* CaY$_2$HfSe$_6$ (Pmn2$_1$, #31): r²SCAN+rVV10 calculated direct gap E$_g$^dir 0.85 eV